Calculated properties

Formula, Symmetry, Case, measured, Method, Remark, Result
TaLi2O3 (101) surface, "Immm, no. 71", -, -, r2SCAN+rVV10, -, surface energy 1.22 J/m²
rock-salt magnesium monosulfide, -, selenium-on-sulfur substitution (Se(S)), -, "r2SCAN, against HSE06's band edges", -, "defect's donor level, below the conduction-band bottom 3.55 eV; defect's deepest level, from the nearer band edge 0.26 eV"
Zr2Ni3Ge4, Cmce, -, -, DFT-PBEsol, -, bulk modulus 165 GPa
NbTiSbO6, "P21/c, no. 14", -, -, DFT-HSE06, -, theoretical least direct gap 3.42 eV; theoretical band gap with spin-orbit coupling 3.42 eV
Ga5Bi3O12, "Ia-3d, no. 230", -, -, DFT-HSE06, -, theoretical least direct gap 4.56 eV; theoretical band gap with spin-orbit coupling 3.78 eV
Ni7Mg24CuO32, "P4/mmm, no. 123", -, -, r2SCAN+U, -, bulk modulus 175 GPa
Eu7Er8TiTe16, R-3m, -, -, r2SCAN+rVV10, 4f moments left out, largest atomic moment 6.90 μB; magnetisation 0.11 T; size of the spin polarisation at Fermi level 0.00 %; lead of parallel spins over the best other order -8 meV per magnetic atom
SnMn, "P6/mmm, no. 191", -, -, DFT-r2SCAN, -, mean energy of a set of vacancies 1.29 eV
Ca3AsN, Pm-3m, -, -, r2SCAN+rVV10, -, shear modulus 58.3 GPa; Young's modulus 136 GPa
IrSi64, "R-3m, no. 166", hydrogen interstitial (H(i)), -, DFT-r2SCAN, -, binding energy of one added H atom -0.10 eV; volume that one added H atom takes up 3.8 Å³; change of the cell's net moment with one H atom added 0.00 μB
Al4V11, "P42/mnm, no. 136", -, -, DFT-r2SCAN, -, density 5.30 g/cm³; energy above competing phases 117 meV/atom; cohesive energy 4.55 eV/atom; states at Fermi level 0.82 per eV per atom
Co2Fe7, "P-3m1, no. 164", -, -, DFT-r2SCAN, -, shear modulus 99 GPa; Young's modulus 255 GPa
ZnNi5Fe4 (110) surface, "Pmmm, no. 47", -, -, DFT-r2SCAN, "on (110), next to Fe and Ni", energy of H2S's fragments side by side in r2SCAN -2.14 eV
Magnéli phase trivanadium pentoxide, "P2/c, no. 13", -, density = 4.73 g/cm³, r2SCAN+U, -, density 4.69 g/cm³; energy above competing phases -10 meV/atom
Hf4CdIn10Al, P4mm, -, -, r2SCAN+rVV10, -, shear modulus 53 GPa; Young's modulus 132 GPa
MnPb7Li8K8F48, "P312, no. 149", -, -, PBE0, -, formation energy -2.54 eV per atom